DFT results

Task: estimate the HSE06//r2SCAN+rVV10 result for the reaction O(surface) + F2(g) → 2 F(surface) + 1/2 O2(g) on rearranged form of fluorinated α-Al2O3(1-102), with terminal F and bridging F, after replacing 2.5 O per nm² by 2 F each (cell area 1.22 nm²) (remark: not checked against measurements; a rebuilt layer, which a real surface needn't reach).
Answer: mean reaction energy (from zero up to this coverage) -4.76 eV

Task: estimate the r2SCAN-D4//ωB97X-D3(BJ) result for the gas-phase dissociative ionization e⁻ + CoCp(SMe2) → CoCp + Me2S⁺ + 2 e⁻ (remark: not checked against measurements).
Answer: thermochemical threshold energy at 0 K 10.10 eV

Q: What does r2SCAN+rVV10 give for the reaction PH3(g) + Cl* → PH2* + HCl(g) (exchange with a surface group; the two bonds swap partners) at a surface Ge atom on chlorine-terminated Ge(001)-2×1 surface (surface supercell of 2.56 nm²)?
A: The zero-point correction to the activation barrier (from the adsorbed state) is -0.09 eV, the zero-point correction to the transition-state energy (relative to the separated reactants) is -0.02 eV, the zero-point correction to the adsorption energy before reaction is 0.07 eV and the zero-point correction to the reaction energy (from the separated reactants to the separated products) is -0.01 eV.

Task: estimate the rev-vdW-DF2 result for the reaction Al(CH3)2* + CuI* → Al(CH3)2I* + Cu* on Al/Cu-terminated θ-CuAl2(101) (remark: this method missed its lab check).
Answer: activation barrier from the separately adsorbed reactants 0.25 eV

Q: What does r2SCAN+rVV10 give for NbCl$_5$ on an initially clean (111) surface of CoSi$_2$, topmost layers Si-Co-Si (coverage 0.91 per nm², reacted: split into NbCl3 (on Co and Si) and 2 × Cl (on Si), 2 Nb-Cl bonds opened) (remark: not checked against measurements; other products may be lower)?
A: The reactive adsorption energy from the gas (negative if exothermic) is -3.08 eV.

Task: estimate the rev-vdW-DF2 result for the reaction HfH(NH2)CpCl2* → HfH(NH2)CpCl* + Cl* on Hf/N-terminated HfN(100) (remark: this method puts whole depositions too far uphill).
Answer: reaction energy (each species adsorbed separately) -0.34 eV

Q: What does r2SCAN give for an O atom (bonded to 3 Ga; 2.86 Å from the defect) at an O vacancy holding one H (charge +1; as H on metal; the missing O was bonded to 1 Ga and 3 Zn; nearest metals Ga at 1.9 Å, Zn at 2.1 Å, Zn at 2.7 Å, Ga at 2.8 Å and Zn at 3.1 Å) in a-Ga-Zn-O (cation ratio Ga:Zn = 1:1) (remark: not checked against measurements; a learned potential made the glass; without the cell's charged background, about 0.2 eV higher per unit of positive charge; with the core hole its sign may differ)?
A: The initial-state O 1s binding-energy shift (relative to its element's mean in the defect-free film) is 0.79 eV and the initial-state O 1s binding-energy shift (relative to the same atom without the defect) is -0.01 eV.

Q: What does TASK give for a Si vacancy near the SiO$_2$/relaxed Si$_{0.5}$Ge$_{0.5}$(001) interface (depth in Si$_{0.5}$Ge$_{0.5}$ = 8.9 Å relative to interface 2, first-shell neighbours 2×Ge, 2×Si) (remark: one site in one model; a nearby site is lower; a lower state of another sort isn't counted; not converged with the cell's size; the same calculation in HSE06 missed its lab check)?
A: The effective correlation energy U (charge -2) is 0.82 eV.

Q: What does HSE06 on r2SCAN geometries give for the metal atom (of those within 4 Å) whose 1s level changes most at interstitial H (charge +1) in a-In-Zn-O (cation ratio In:Zn = 1:5) (remark: such values missed their lab check; a learned potential made the glass; some sites include a lasting rearrangement of the glass)?
A: The size of the quadrupole coupling C_Q of ⁶⁷Zn (mean over 25 sites where that is Zn) is 26.1 MHz, the size of the quadrupole coupling C_Q of ⁶⁷Zn (lowest of 25 sites where that is Zn) is 11.9 MHz, the size of the quadrupole coupling C_Q of ⁶⁷Zn (highest of 25 sites where that is Zn) is 58.8 MHz, the scatter (1σ) of the size of the quadrupole coupling C_Q of ⁶⁷Zn (over 25 sites where that is Zn) is 14.4 MHz, the size of the quadrupole coupling C_Q of ⁶⁷Zn (mean over the 3 sites where it's bonded to 3 O) is 55.7 MHz and the size of the quadrupole coupling C_Q of ⁶⁷Zn (mean over the 21 sites where it's bonded to 4 O) is 21.7 MHz.

Q: What does r2SCAN+rVV10 give for the reaction C (second layer) + Si (top layer) → C (top layer) + Si (second layer) (direct exchange between the top two layers; the two bonded atoms swap places directly, with no adatom or vacancy to help) on adsorbate-free Si(001)-(2×1) (surface supercell of 2.36 nm²) (remark: not checked against measurements; a bare dimer is flat rather than buckled in some state; a structure isn't fully relaxed; its electronic state is in doubt; the reference surface relaxed to a lower form)?
A: The activation barrier is 1.84 eV.

Task: estimate the rev-vdW-DF2 result for the reaction AlH(dmap)* → AlH* + dmap* on Al-terminated Ni2Al3(10-11) (dmap: 1-dimethylamino-2-propoxide) (remark: DFT didn't follow the whole path).
Answer: Al-N distance in the transition state (breaking bond) 3.27 Å, magnitude of the transition state's imaginary frequency (rigid slab) 28 cm-1, net Bader charge on the adsorbate in the transition state -1.38 e and zero-point correction to the forward barrier -0.10 eV

Q: What does rev-vdW-DF2 on r2SCAN+rVV10 geometries give for Sb single atom on pristine 1T-phase ZrS$_2$ monolayer, free-standing (remark: not checked against measurements)?
A: The barrier to pass through the sheet from its deepest site is 2.57 eV.

Q: What does detailed balance with unit sticking on rev-vdW-DF2 give for SiFI3 adsorbed on the (110) facet of Mo5Si3 with Si as the terminating layer (remark: this method missed its lab check on binding energies)?
A: The log10 of the desorption rate constant in s⁻¹ (200 °C) is 9.2, the log10 of the desorption rate constant in s⁻¹ (300 °C) is 10.5 and the log10 of the desorption rate constant in s⁻¹ (400 °C) is 11.4.

Q: What does r2SCAN give for a Zn atom (with a share of the trapped electrons; neighbours O at 1.99, 2.06 and 2.12 Å; nearest metal Zn at 2.38 Å; 4.31 Å from the defect) at interstitial H (charge -1; as a hydroxyl; nearest metals Ga at 2.4 Å, Zn at 2.6 Å, Zn at 2.7 Å, Zn at 3.1 Å and Ga at 3.2 Å) in a-Ga-Zn-O (cation ratio Ga:Zn = 2:1) (remark: a learned potential made the glass; metals trap two of the electrons)?
A: The gain of s electrons in the atom's sphere (relative to the same atom without the defect) is 0.09.

Q: What does r2SCAN give for an O atom (bonded to 3 In; to 4 In without the defect; 2.99 Å from the defect) at two interstitial H from a split H2 (charge 0; as one H on metal and a hydroxyl; the metals nearest to either H are In at 1.8 Å, Zn at 2.3 Å, In at 2.6 Å, In at 2.8 Å and In at 3.2 Å) in amorphous In-Zn oxide (In:Zn = 5:1) (remark: not checked against measurements; a learned potential made the glass; with the core hole its sign may differ)?
A: The initial-state O 1s binding-energy shift (relative to its element's mean in the defect-free film) is -0.39 eV and the initial-state O 1s binding-energy shift (relative to the same atom without the defect) is -0.09 eV.

Task: estimate the LAK on r2SCAN geometries result for a Ga atom (bonded to 5 O; 3.10 Å from the defect) at an O vacancy holding two H (charge 0; as two H on metals; the missing O was bonded to 1 In, 1 Ga and 1 Zn; nearest metals Ga at 1.8 Å, Zn at 1.9 Å, In at 2.2 Å, Ga at 3.2 Å and Ga at 3.5 Å) in a-In–Ga–Zn–O with cation ratio In:Ga:Zn = 3:2:1 (remark: such values missed their lab check; a learned potential made the glass; the sign means little, as η is near 1).
Answer: quadrupole coupling C_Q of ⁷¹Ga 25.0 MHz

Q: What does PBEsol give for the band of the skeletal bend at N bonded to two C, Ru and Ta (mixed with the Ta-N stretch of N bonded to two C, Ru and Ta; rock of CH3 bonded to N; the higher in wavenumber of 2 such; 2 modes per cell) at the reacting site after the step Ta(NMe2)5 → Ta(NMe2)4* + NMe2* on clean Ru(0001) surface (simulation cell of 1.0 nm²) (remark: not checked against measurements; another conformer than in r2SCAN+rVV10; the product may have lower forms)?
A: The infrared intensity (per cell, field normal to the surface) is 0.2 km/mol.

Q: What does PBEsol give for randomly placed Ta atoms on W sites in WC (tungsten carbide) [No. 187] (6% of W sites, equivalent to 2.9 per 100 total lattice sites)?
A: The density of states at the Fermi level is 0.20 states/(eV atom).

Q: What does TASK on r2SCAN geometries give for AlP:Cd (F-43m, [Cd] = 1.5×10²¹ cm⁻³, 6.25% of the Al sublattice) (non-SOC calculation, ordered array of neutral impurities, host at its undoped r2SCAN lattice constants) (remark: the same calculation in HSE06 missed its lab check)?
A: The calculated change in the band gap (undoped host with as many holes in jellium) is 0.060 eV, the optical effective mass (undoped host with as many holes in jellium) is 0.658 m_e and the unscreened plasma energy (undoped host with as many holes in jellium) is 1.78 eV.

Q: What does optB88-vdW//rev-vdW-DF2 give for the reaction Ta(HN(CH3)2)(N(CH3)2)2(NH)* → Ta(N(CH3)2)2(NH)* + HN(CH3)2* on N-terminated ε-TaN(10-11) (remark: this method puts whole depositions too far uphill)?
A: The reaction energy (each species adsorbed separately) is -1.10 eV.

Q: What does HSE06 give for N on C's site next to S on C's site in C [Fd-3m] (charge +2, spin 1/2, about C3v symmetry, nucleus: N with 3 C at 1.49 Å and 1 S at 1.98 Å, part of the defect and with the most spin)?
A: The net p spin on the atom (in its PAW sphere) is 0.353 electrons.

Q: What does HSE06 give for the Sr-H pair ($\mathrm{Sr_{Hf}}$–$\mathrm{H_{i}}$) in monoclinic hafnium oxide [No. 14] (lowest formation energy configuration for each q) (remark: the pair may not be bound; not checked against measurements)?
A: The relaxation volume (charge -3, Fermi level at the valence band top) is 16.5 Å³, the relaxation volume (charge -3, Fermi level at the conduction band bottom) is 16.3 Å³, the slope of the formation energy with tensile biaxial strain in the (001) plane (charge -3, Fermi level at the valence band top) is -335 meV/% and the slope of the formation energy with tensile strain under uniaxial stress along [100] (charge -3, Fermi level at the valence band top) is -185 meV/%.

Q: What does rev-vdW-DF2 give for the band of the S-H stretch of SH bonded to Hf (one mode per cell) at the reacting site after the step O-Hf(OMe)3* + H2S → O-Hf(OMe)2(SH)* + MeOH (earlier: Hf(OMe)4 monomer binds at O-H and loses OMe as MeOH) on α-cristobalite SiO2(101) with 4.9 single silanols per nm² (1.6 nm² cell) (remark: such values missed their lab check in r2SCAN+rVV10; the product may have lower forms)?
A: The harmonic wavenumber is 2589 cm-1.

Q: What does HSE06 give for wurtzite-type GaN substituted with calcium on 18.8% of the cation sites and compensating nitrogen vacancies on 6.25% of the nitrogen sites (σ = 0, monodomain, single SQS configuration, Ga$_{39}$Ca$_9$N$_{45}$) (remark: not checked against measurements)?
A: The piezoelectric constant e33 is 1.08 C/m², the piezoelectric constant e31 is -0.42 C/m², the piezoelectric constant e15 is -0.33 C/m² and the piezoelectric constant e31,f of a clamped film is -0.79 C/m².